Ga₄P₃As [Amm2], pressurized to 6 GPa | GGA-PBE | effective mass of electrons: 0.35 m_e
CaLaBi₂O₆ [Fm3̄m] | r²SCAN (remark: doubtful) | D(E) averaged from about 0.2 eV below to about 0.2 eV above E_F: 0.368 states/eV per atom